First-principles data

An ordered alloy with Ir substituting for 1 of 8 Ti atoms in TiN (space group No. 225) (neutral Ti7IrN8 cell of symmetry Fm-3m) was studied in r2SCAN (remark: good to about 1 Å³), where its misfit volume per Ir solute atom with respect to the pure host equals 2.2 Å^3.